Computed values

When the (210) surface plane of Ti₂NbSn (No. 225) is calculated with PBEsol, the surface energy γ is 2.09 J/m².

We ran r2SCAN on the (110) surface of AgCuAl2Te4 (I-4) and found that its surface energy γ is 0.55 J/m².

When the (101̄) surface plane of PbSiTe₂ (No. 6) is calculated with r²SCAN+rVV10, the surface energy γ is 0.37 J/m².

We ran r²SCAN+rVV10 on the (201̄) surface plane of Tl₂Cu₂ZrTe₄ (No. 12) and found that its surface energy γ is 0.32 J/m².

When the (310) surface plane of cubic perovskite LaAlO₃ is calculated with r2SCAN, the surface energy γ is 1.80 J/m².

When the (001) surface plane of Ba₃Ga₄O₉ (No. 2) is calculated with r2SCAN, the surface energy γ is 0.81 J/m².

When the (001) surface plane of kilchoanite (Ca₃Si₂O₇) is calculated with r2SCAN, the surface energy γ is 1.32 J/m².

We ran r2SCAN on the (102̄) surface plane of BaCuSiTe₃ (No. 7) and found that its surface energy γ is 0.32 J/m².

When the (213̄0) surface plane of RbAg₃Al₂ (No. 191) is calculated with r2SCAN, the surface energy γ is 0.63 J/m².

We ran r²SCAN+rVV10 on the (101̄7) surface plane of AuSb₃ (No. 166) and found that its surface energy γ is 0.59 J/m².

When the (101̄1) surface plane of ZnSnN₂ (No. 156) is calculated with r2SCAN (remark: may be polar), the surface energy γ is 1.35 J/m².

When the (512) surface of Al5As3Se3 (Cm) is calculated with r2SCAN (remark: may be polar), the surface energy γ is 0.73 J/m².

When the (10-10) surface of Lu3NiRhIn4 (P-6) (another cut, no spin) is calculated with r²SCAN+rVV10, the surface energy γ is 1.50 J/m².

We ran r²SCAN+rVV10 on the (021) surface plane of YScSe₃ (No. 63) and found that its surface energy γ is 0.71 J/m².

When the (102) surface of AgCuCdSiSe4 (I-4) is calculated with r2SCAN, the surface energy γ is 0.40 J/m².

We ran r2SCAN on the (110) surface of MgZnSnO4 (P4122) and found that its surface energy γ is 1.36 J/m².

We ran r2SCAN on the (100) surface of Ag2CdGeTe2Se2 (C2) and found that its surface energy γ is 0.22 J/m².

When the (201) surface plane of Zr₅Os (No. 12) is calculated with r2SCAN, the surface energy γ is 1.73 J/m².

We ran r²SCAN+rVV10 on the (100) surface plane of OsSbTe (No. 14) and found that its surface energy γ is 1.12 J/m².

We ran r2SCAN on the (100) surface of ThCr2Si2C (P4/mmm) and found that its surface energy γ is 1.83 J/m².

When the (010) surface plane of CoBe₂ (No. 63) (spin polarisation off) is calculated with r2SCAN, the surface energy γ is 2.70 J/m².

We ran PBEsol on the (131) surface plane of ZrGe₂ (No. 63) and found that its surface energy γ is 1.39 J/m².

We ran r2SCAN on the (110) surface plane of Ag₂BeSiTe₄ (No. 82) and found that its surface energy γ is 0.42 J/m².

We ran r2SCAN on the (101̄1) surface plane of TiVGeC (No. 186) and found that its surface energy γ is 2.00 J/m².

When the (10-11) surface of Y3Rh4Hg (R-3m) is calculated with PBEsol, the surface energy γ is 1.62 J/m².

We ran r2SCAN on the (231) surface of Ta4Ru (I4/m) and found that its surface energy γ is 3.00 J/m².

We ran r²SCAN+rVV10 on the (211) surface of antifluorite Rb2O (Fm-3m) and found that its surface energy γ is 0.40 J/m².

We ran r2SCAN on the (114) surface plane of Pb₄SnS₅ (No. 139) and found that its surface energy γ is 0.26 J/m².

When the (001) surface plane of Ag₅Hg₄P₈Cl₅ (No. 12) is calculated with r²SCAN+rVV10, the surface energy γ is 0.53 J/m².

When the (101̄1) surface plane of RbCd₄As₃ (No. 166) is calculated with r²SCAN+rVV10, the surface energy γ is 0.53 J/m².

We ran r2SCAN on the (40-1) surface of Fe8Si (C2/m) and found that its surface energy γ is 2.46 J/m².

When the (110) surface plane of Tl₃NbSe₄ (No. 217) is calculated with r2SCAN (remark: may be polar), the surface energy γ is 0.47 J/m².